reaction Ir(cod)Cp(g) + 1/4 CH3OH(g) → Ir(s) + cod(g) + CpH(g) + 1/4 CO(g), cod: 1,5-cyclooctadiene by RPBE//rev-vdW-DF2 (remark: this method missed its lab check, putting depositions too far uphill) → electronic energy change of the reaction, ΔE -0.03 eV, ΔG_rxn (200 °C, each gas at 1 bar) -1.01 eV, ΔG_rxn (300 °C, each gas at 1 bar) -1.20 eV, ΔG_rxn (400 °C, each gas at 1 bar) -1.39 eV
reaction Rh(acac)(CO)2(g) + 3/2 CH3OH(g) → Rh(s) + 3/2 HCHO(g) + 3/2 C2H2(g) + 4 CO(g) + 7/2 H2(g), acac: acetylacetonate by rev-vdW-DF2 (remark: this method missed its lab check, putting depositions too far uphill) → electronic energy change of the reaction, ΔE 9.78 eV, ΔG_rxn (200 °C, each gas at 1 bar) 3.19 eV, ΔG_rxn (300 °C, each gas at 1 bar) 2.07 eV, ΔG_rxn (400 °C, each gas at 1 bar) 0.95 eV
the reaction Ru(acac)3(g) + 24 N2O(g) → Ru(s) + 15 CO2(g) + 21/2 H2(g) + 24 N2(g), acac: acetylacetonate by optB88-vdW//rev-vdW-DF2 (remark: this method missed its lab check, putting depositions too far uphill) → electronic energy change of the reaction, ΔE -54.27 eV, ΔG_rxn (200 °C, each gas at 1 bar) -73.49 eV, ΔG_rxn (300 °C, each gas at 1 bar) -76.84 eV, ΔG_rxn (400 °C, each gas at 1 bar) -80.25 eV
deposition of solid Mo from gaseous MoO2I2 and CH3CH2OH by MoO2I2 + 3 CH3CH2OH → Mo + 3 CH3CHO + 2 H2O + 2 HI, with all other species gaseous by RPBE//rev-vdW-DF2 (remark: this method missed its lab check, putting depositions too far uphill) → electronic energy change of the reaction, ΔE 3.15 eV, ΔG_rxn (200 °C, each gas at 1 bar) 0.58 eV, ΔG_rxn (300 °C, each gas at 1 bar) 0.14 eV, ΔG_rxn (400 °C, each gas at 1 bar) -0.29 eV
reaction 3 NiCp(NO)(g) + AlCl3(g) + 21/2 H2(g) → Ni3Al(s) + 3 CpH(g) + 3 HCl(g) + 3 NH3(g) + 3 H2O(g) by optB88-vdW//rev-vdW-DF2 (remark: this method missed its lab check, putting depositions too far uphill) → electronic energy change of the reaction, ΔE -7.93 eV, ΔG_rxn (200 °C, each gas at 1 bar) -5.59 eV, ΔG_rxn (300 °C, each gas at 1 bar) -5.43 eV, ΔG_rxn (400 °C, each gas at 1 bar) -5.24 eV
MoSi2 deposition via Mo(C6H6)2(g) + Si2H6(g) → MoSi2(s) + 2 C6H6(g) + 3 H2(g) by optB88-vdW//rev-vdW-DF2 (remark: this method missed its lab check, putting depositions too far uphill) → electronic energy change of the reaction, ΔE -3.10 eV, ΔG_rxn (200 °C, each gas at 1 bar) -4.82 eV, ΔG_rxn (300 °C, each gas at 1 bar) -5.16 eV, ΔG_rxn (400 °C, each gas at 1 bar) -5.50 eV
reaction RhCp(CO)2(g) + SiHCl3(g) + 3/2 H2(g) → RhSi(s) + CpH(g) + 2 CO(g) + 3 HCl(g) by rev-vdW-DF2 (remark: this method missed its lab check, putting depositions too far uphill) → electronic energy change of the reaction, ΔE 1.97 eV, ΔG_rxn (200 °C, each gas at 1 bar) 0.22 eV, ΔG_rxn (300 °C, each gas at 1 bar) -0.13 eV, ΔG_rxn (400 °C, each gas at 1 bar) -0.48 eV
reaction Co(iPr-dad)2(g) + 2 SiH4(g) → CoSi2(s) + 8/3 CH3CCH(g) + 2 CH3CN(g) + C2H4(g) + 2 HCN(g) + 26/3 H2(g), iPr-dad: 1,4-diisopropyl-1,4-diazabutadiene by r2SCAN+rVV10//rev-vdW-DF2 (remark: this method missed its lab check, putting depositions too far uphill) → electronic energy change of the reaction, ΔE 12.13 eV, ΔG_rxn (200 °C, each gas at 1 bar) 1.02 eV, ΔG_rxn (300 °C, each gas at 1 bar) -0.92 eV, ΔG_rxn (400 °C, each gas at 1 bar) -2.88 eV
reaction NbH3Cp2(g) + 4 SiH2Cl2(g) → NbSi2(s) + 2 SiCl2(g) + 5 C2H2(g) + 7/2 H2(g) + 4 HCl(g) by rev-vdW-DF2 (remark: this method missed its lab check, putting depositions too far uphill) → electronic energy change of the reaction, ΔE 15.65 eV, ΔG_rxn (200 °C, each gas at 1 bar) 8.29 eV, ΔG_rxn (300 °C, each gas at 1 bar) 6.90 eV, ΔG_rxn (400 °C, each gas at 1 bar) 5.51 eV
net ALD reaction IrF6(g) + 4 Al(CH3)3(g) → IrAl(s) + 9 CH3(g) + 3 Al(CH3)F2(g) by RPBE//rev-vdW-DF2 (remark: this method missed its lab check, putting depositions too far uphill) → electronic energy change of the reaction, ΔE -0.51 eV, ΔG_rxn (200 °C, each gas at 1 bar) -5.93 eV, ΔG_rxn (300 °C, each gas at 1 bar) -6.90 eV, ΔG_rxn (400 °C, each gas at 1 bar) -7.85 eV
reaction W(CO)6(gas) + 2 SiH3CH3(gas) ⟶ WSi2(solid) + 6 CO(gas) + 2 H2(gas) + 2 CH4(gas) by optB88-vdW//rev-vdW-DF2 (remark: this method missed its lab check, putting depositions too far uphill) → electronic energy change of the reaction, ΔE 3.55 eV, ΔG_rxn (200 °C, each gas at 1 bar) -1.02 eV, ΔG_rxn (300 °C, each gas at 1 bar) -1.91 eV, ΔG_rxn (400 °C, each gas at 1 bar) -2.79 eV
reaction Ti(CH3CH(CH3)O)4(g) + 27/11 Al(CH3)3(g) → TiAl(s) + 16/11 Al(CH3CH(CH3)O)(CH3)2(g) + 28/11 CH3CHCH2(g) + 7/11 CH3CCH(g) + 28/11 CO(g) + 147/22 H2(g) by rev-vdW-DF2 (remark: this method missed its lab check, putting depositions too far uphill) → electronic energy change of the reaction, ΔE 11.07 eV, ΔG_rxn (200 °C, each gas at 1 bar) 3.02 eV, ΔG_rxn (300 °C, each gas at 1 bar) 1.66 eV, ΔG_rxn (400 °C, each gas at 1 bar) 0.29 eV
reaction Sc(N(CH3)2)3(g) + 3 Al(C2H5)3(g) → Al3Sc(s) + 3 CH3NCH2(g) + 9 C2H4(g) + 6 H2(g) by RPBE//rev-vdW-DF2 (remark: this method missed its lab check, putting depositions too far uphill) → electronic energy change of the reaction, ΔE 9.23 eV, ΔG_rxn (200 °C, each gas at 1 bar) -1.13 eV, ΔG_rxn (300 °C, each gas at 1 bar) -2.93 eV, ΔG_rxn (400 °C, each gas at 1 bar) -4.72 eV
the reaction Ta(CH3O)5(g) + Si2Cl6(g) → TaSi2(s) + 5 CO(g) + 9/2 H2(g) + 6 HCl(g) by r2SCAN+rVV10//rev-vdW-DF2 (remark: this method missed its lab check, putting depositions too far uphill) → electronic energy change of the reaction, ΔE 16.05 eV, ΔG_rxn (200 °C, each gas at 1 bar) 5.60 eV, ΔG_rxn (300 °C, each gas at 1 bar) 3.81 eV, ΔG_rxn (400 °C, each gas at 1 bar) 2.02 eV
the reaction 2 Ru(dmbd)(CO)3(g) + Si3H8(g) → Ru2Si3(s) + 6 C2H2(g) + 6 CO(g) + 8 H2(g), dmbd: 2,3-dimethylbutadiene by RPBE//rev-vdW-DF2 (remark: this method missed its lab check, putting depositions too far uphill) → electronic energy change of the reaction, ΔE 15.96 eV, ΔG_rxn (200 °C, each gas at 1 bar) 3.05 eV, ΔG_rxn (300 °C, each gas at 1 bar) 0.75 eV, ΔG_rxn (400 °C, each gas at 1 bar) -1.56 eV
the reaction Ni(iPr-amd)2(g) + 4 SiH3Cl(g) → NiSi2(s) + 2 CH3CH(CH3)NCCH2(g) + 2 SiCl2(g) + 2 CH3CN(g) + C2H2(g) + 10 H2(g), iPr-amd: N,N'-diisopropylacetamidinate by optB88-vdW//rev-vdW-DF2 (remark: this method missed its lab check, putting depositions too far uphill) → electronic energy change of the reaction, ΔE 10.04 eV, ΔG_rxn (200 °C, each gas at 1 bar) 0.35 eV, ΔG_rxn (300 °C, each gas at 1 bar) -1.34 eV, ΔG_rxn (400 °C, each gas at 1 bar) -3.05 eV
reaction 3 PtSi(s) + Pt(CH3)2(CO)2(g) → 2 Pt2Si(s) + SiO2(s) + 5/2 C(s) + 3/2 CH4(g) by RPBE//rev-vdW-DF2 (remark: this method missed its lab check, putting depositions too far uphill) → electronic energy change of the reaction, ΔE -6.41 eV, ΔG_rxn (200 °C, each gas at 1 bar) -5.91 eV, ΔG_rxn (300 °C, each gas at 1 bar) -5.82 eV, ΔG_rxn (400 °C, each gas at 1 bar) -5.71 eV